Simulation summary

According to GGA-PBEsol, PbGe₄SiN₈ in No. 12 (remark: doubtful: it includes the strain energy of another functional's geometry) has a formation energy from the elements of 0.0 eV per atom. According to r²SCAN, hafnium zirconium tantalum silicide (Hf₂ZrTaSi₄) in No. 47 (under 12 GPa) has a cell parameter a of 3.735 Å, a b lattice parameter of 4.532 Å, a lattice parameter c of 7.472 Å, a density of 9.735 g/cm³ and a mean nearest-neighbour distance of 2.636 Å. According to GGA-PBE, PbSiGe2 in P3m1 has a cell parameter a of 4.203 Å, a lattice parameter c of 7.073 Å, a density of 5.839 g/cm³, a mean nearest-neighbour distance of 2.521 Å, a shortest bond length from Ge to its first coordination sphere of 2.434 Å and a distance from Ge to its farthest first-shell neighbor of 2.775 Å. At the SevenNet-0 (machine-learned potential) level, ordered Hf₀.₅Zr₀.₅GeO₄ in No. 82 (biaxially strained by +1% in the (001) plane) shows a volume per atom of 11 Å³ per atom. According to GGA-PBEsol, YSc in P-6m2 (-0.75% uniaxial strain along [0001]) has a cell parameter a of 3.452 Å, a lattice parameter c of 5.278 Å, a density of 4.082 g/cm³, a mean nearest-neighbour distance of 3.307 Å, a shortest bond length from Sc to its first coordination sphere of 3.307 Å and a distance from Sc to its farthest first-shell neighbor of 3.452 Å. At the GGA-PBE level, Cd4HgS5 in P3m1 (+1.6% uniaxial strain along [0001]) shows a computed E_gap of 0.5 eV. At the GGA-PBE level, NdNi2GeC in Cmcm shows a formation energy from the elements of -0.3 eV per atom. At the GGA-PBEsol level, LiMnSeTe in No. 8 (uniaxial strain ∥ [100]: -1.5%) shows a computed E_gap of 0.0 eV.